Calculated properties

amorphous mixed oxide of indium, gallium and zinc in the atomic proportions 2:1:1, O atom (bonded to 3 In and 1 Ga; 3.65 Å from the defect) at an O vacancy holding two H (charge +2; as one H on metal and a hydroxyl; the missing O was bonded to 3 In and 1 Zn; nearest metals Zn at 1.8 Å, In at 2.1 Å, In at 2.4 Å, In at 2.4 Å and Ga at 3.8 Å) by LAK on r2SCAN geometries (remark: such values missed their lab check; a learned potential made the glass) -> oxygen-17 quadrupolar coupling C_Q -1.49 MHz
a shorted capacitor of tetragonal (P4mm) KNbO3 (001) between Ag(001) electrodes, 16 cation planes thick, ending in NbO2 below and KO above, fcc Ag strained to fit the film, abrupt single-domain model, polarized toward the top interface, reached by spontaneous reversal from the opposite polarity by PBEsol on r2SCAN+rVV10 geometries (remark: not checked against measurements; sensitive to the k-mesh; carriers spilled into the film in r2SCAN+rVV10, so barriers and fields reflect a pinned band edge, not the interface) -> out-of-plane electric field in the film (negative when opposite to the polarization) 3.6 MV/cm